First-principles data

| Compound | Symmetry | Method | Result |
|---|---|---|---|
| BaMg2InGe | I4mm | r2SCAN meta-GGA | color coordinate L* 76; CIELAB a* 3; CIELAB b* 2; C* (CIELAB color) 4 |
| ordered In0.125Al0.875N | Cm, no. 8 | HSE06 hybrid DFT | calculated Eg (with SOC) 4.52 eV |
| AlGa8In2 | P4/mmm, no. 123 | r2SCAN meta-GGA | imaginary part of the interband dielectric function at 0.5 eV 189; imaginary part of the interband dielectric function at 0.75 eV 136; imaginary part of the interband dielectric function at 1 eV 71; imaginary part of the interband dielectric function at 1.25 eV 49; imaginary part of the interband dielectric function at 1.5 eV 41; imaginary part of the interband dielectric function at 2 eV 27 |
| RuThH6 | R-3m, no. 166 | r2SCAN meta-GGA | single-crystal elastic constant C11 223 GPa; single-crystal elastic constant C12 63.7 GPa; single-crystal elastic constant C13 59.3 GPa; single-crystal elastic constant C33 150 GPa; single-crystal elastic constant C44 47.6 GPa; single-crystal elastic constant C14 8.1 GPa |
| ScCuTe2 | P-421m, no. 113 | r2SCAN+rVV10 | electron DOS effective mass 1.1 m_e; conduction band effective density of states Nc at 300 K 3.1e+19 cm^-3; energy separation between the two lowest conduction bands 0.03 eV; hole effective mass 0.38 m_e; mh* (DOS) 0.56 m_e; 300 K effective density of valence-band states NV 1.1e+19 cm^-3 |
| Ti4PSe5 | C2/m, no. 12 | r2SCAN meta-GGA | real part of the relative permittivity at 633 nm 1.9; imaginary part of the relative permittivity at 633 nm 13 |
| OsMo2B2 | Pnnm, no. 58 | r2SCAN meta-GGA | mean atoms-in-molecules (AIM) basin volume for Mo 12.1 Å³; mean atoms-in-molecules (AIM) basin volume for Os 16.2 Å³; mean atoms-in-molecules (AIM) basin volume for B 7.6 Å³ |
| UFeH6 | C2/m | r2SCAN meta-GGA | CBM effective mass 4.30 m_e |
| La2MgMnC | P4/mmm | r2SCAN meta-GGA | Mn–C nearest-neighbor distance 1.95 angstrom; La–C nearest-neighbor distance 2.76 angstrom; La–Mg nearest-neighbor distance 3.38 angstrom |
| SrZnO2 | I-42d | r2SCAN + spin-orbit coupling | hole-band spin splitting 0.00 meV; conduction band spin-splitting energy 0.00 meV |
| Cu2Ir3 | R-3m, no. 166 | r2SCAN meta-GGA | iridium 5d occupation number per atom 7.9; iridium 5d band centre (filled states only, Fermi level at zero) -3.64 eV; copper 3d occupation number per atom 9.7; copper 3d band centre (filled states only, Fermi level at zero) -2.88 eV |
| ThCr2Si2-type Co2NdP2 | - | r2SCAN meta-GGA | Nd 5d partial density of states at the Fermi level per eV per Nd atom 0.36; Co 3d partial density of states at the Fermi level per eV per Co atom 0.45; P 3p partial density of states at the Fermi level per eV per P atom 0.20 |